Simulation summary

Formula, Space group, Case, Method, Result
SrMg₃₀CoO₃₂, P4/mmm, -, r²SCAN+U shifted to the HSE06 gap, onset of direct absorption at 1 per μm 6.08 eV; calculated onset above band gap 1.61 eV; onset of direct absorption at 10 per μm 6.90 eV; direct absorption at 589 nm 0.00 per μm; efficiency of an ideal solar cell 0.5 μm thick by direct absorption 0.0 %
HfTiFe₂Ir₂Al₂, P-4m2, recoil-free γ-ray resonance absorption by iridium-193, r2SCAN, isomer shift against Ir metal (Ir) 0.93 mm/s
AlVSbO₆, P4₂nm, -, r²SCAN+U, "electrons per atom (filled shells, Al 3p) 0.6; band centre from the valence band top (filled shells, Al 3p) -4.54 eV; electrons per atom (filled shells, V 3d) 2.9; band centre from the valence band top (filled shells, V 3d) -2.82 eV; electrons per atom (filled shells, Sb 5s) 0.7; band centre from the valence band top (filled shells, Sb 5s) -8.61 eV"
Ti₂FePdSb₂, I-42d, -, r2SCAN, mean electron effective mass 1.80 electron masses